Simulation summary

the reaction TiF4* → TiF3* + F* on Si-terminated C54-TiSi2(111) precovered with 17.6 Ti per nm², 1.36 nm² cell / rev-vdW-DF2 (remark: the saddle has no imaginary mode on a rigid slab) / d(Ti–F) at the transition state for the bond being cleaved: 2.21 angstrom / q$_{ads}$(TS), net Bader charge: -1.83 e / zero-point energy correction to the forward activation energy: -0.01 eV